compound, case, functional, remark, barrier height above the first point on the reaction path [eV], barrier height relative to the separated reactants [eV], "overall barrier height (greatest energy of any state above any preceding one, desorption steps included) [eV]"
a-SiO2 slab carrying 1.4 free OH per nm² of surface, "etch step (*O)3SiF + HF(g) + NH3(g) → (*O)2SiF2 + *OH + NH3(g) (HF breaking the Si-O back bond, with NH3 as the proton's relay), at the silicon atom that originally has one 1.58 Å Si-F bond and 1.63, 1.63 and 1.65 Å Si-O bonds, losing the 1.65 Å bond, 1.45 nm² per cell", r²SCAN+rVV10, "this method missed its lab check on barriers; a barrierless path may exist; a higher saddle may lie on the way; one patch of a glass that a learned potential made; one site of one small amorphous model; the saddle covers only a later part of the step; the surface is metastable, as it has a lower form", 0.09, -1.55, 0.60